First-principles data

- monoclinic TiVGeSi$_3$ (C2), uniaxial [100] strain of -1.2%: PBE density of states N(E) averaged over approximately E$_F$ ± 0.2 eV 0.360 states/eV per atom, strain-induced change in total energy 2.010 meV/atom, uniaxial stress (+ tensile, − compressive) -3.642 GPa
- hexagonal V$_3$Sb$_2$Se$_3$ (P-62m): LDA density of states N(E) averaged over approximately E$_F$ ± 0.2 eV 0.797 states/eV per atom, near-E$_F$ spin polarization 52.85 %, max. atomic spin moment m$_s$ 1.456 μ_B
- Ti$_5$Al$_2$C$_3$ MAX phase: PBE density of states N(E) averaged over approximately E$_F$ ± 0.2 eV 0.331 states/eV per atom
- orthorhombic HfTa$_2$MoC$_4$ (Pmm2): PBEsol density of states N(E) averaged over approximately E$_F$ ± 0.2 eV 0.348 states/eV per atom
- BaAg2As2 (I4/mmm): SCAN density of states N(E) averaged over approximately E$_F$ ± 0.2 eV 0.364 states/eV per atom
- hexagonal ScBN$_2$ (P-6m2): PW91 (remark: doubtful) density of states N(E) averaged over approximately E$_F$ ± 0.2 eV 0.217 states/eV per atom
- HfTa2O6 (P-3m1): optB86b-vdW density of states N(E) averaged over approximately E$_F$ ± 0.2 eV 0.331 states/eV per atom
- tetragonal ordered Ta$_{0.5}$Nb$_{0.5}$Ru$_3$ (P4/mmm), strained +2.4% in shear between [001] and [110]: PBEsol density of states N(E) averaged over approximately E$_F$ ± 0.2 eV 1.136 states/eV per atom, strain-induced change in total energy 4.932 meV/atom, shear stress component 4.551 GPa
- CdCrTe2 (R3m): PBEsol density of states N(E) averaged over approximately E$_F$ ± 0.2 eV 0.491 states/eV per atom, ⟨v$_F$⟩ 3.597 10⁵ m/s, near-E$_F$ spin polarization 100 %, max. atomic spin moment m$_s$ 3.385 μ_B
- monoclinic PtPdGeSi (Pm), at 7.5 GPa: r2SCAN density of states N(E) averaged over approximately E$_F$ ± 0.2 eV 0.248 states/eV per atom
- tetragonal LaCu$_2$Ge$_2$ (I4/mmm), at 8 GPa: r2SCAN density of states N(E) averaged over approximately E$_F$ ± 0.2 eV 0.251 states/eV per atom
- MgCuO2 (P-6m2): r2SCAN density of states N(E) averaged over approximately E$_F$ ± 0.2 eV 0.436 states/eV per atom, ⟨v$_F$⟩ 2.905 10⁵ m/s
- FeIr3PtNi3 (P-4m2): r2SCAN density of states N(E) averaged over approximately E$_F$ ± 0.2 eV 0.991 states/eV per atom, near-E$_F$ spin polarization 5.48 %, max. atomic spin moment m$_s$ 3.019 μ_B
- hexagonal TaWS$_4$ (P-6m2), +2% (0001) biaxial strain: PBE density of states N(E) averaged over approximately E$_F$ ± 0.2 eV 0.399 states/eV per atom
- trigonal NbWSe$_3$Te (P3m1), uniaxial [1-100] strain of +1%: r2SCAN+D3(BJ) density of states N(E) averaged over approximately E$_F$ ± 0.2 eV 0.522 states/eV per atom, strain-induced change in total energy 0.978 meV/atom, uniaxial stress (+ tensile, − compressive) 1.486 GPa
- fluorite-type PtSn$_2$ (Fm-3m): LDA density of states N(E) averaged over approximately E$_F$ ± 0.2 eV 0.335 states/eV per atom, ⟨v$_F$⟩ 9.360 10⁵ m/s, VRH shear modulus G 22.78 GPa, E$_{VRH}$ 63.91 GPa, elastic tensor component C$_{11}$ 150.8 GPa, elastic tensor component C$_{12}$ 88.46 GPa